First-principles data

At the r2SCAN level, Sc3N2H2 in R-3m, No. 166 shows a net magnetic moment of 0.00 μB/atom.
According to r2SCAN, τ-Ta2Ni21B6 has a net magnetic moment of 0.00 μB/atom.
At the r²SCAN+rVV10 level, LiPtSc6I12 in R-3, No. 148 (remark: the magnetic order is undecided) shows a net magnetic moment of 0.05 μB/atom.
According to r²SCAN+rVV10, PbCd14Te16 in P-42m, No. 111 has a net magnetic moment of 0.00 μB/atom.
At the r2SCAN level, ordered Sn0.5Ge0.5Te in R3m, No. 160 shows a net magnetic moment of 0.00 μB/atom.
According to r2SCAN, L12 MnPt3 has a net magnetic moment of 1.14 μB/atom. When MnPt3 (Pm-3m) is measured, the saturation moment per atom is 1.01 μB (Cu3Au type, 0 K, ordered state).
At the r²SCAN+U level, InMoO4 in Cmmm, No. 65 (remark: the magnetic order is undecided) shows a net magnetic moment of 0.17 μB/atom.
According to r2SCAN, LaIr2Ge2 in I4/mmm, No. 139 has a net magnetic moment of 0.00 μB/atom.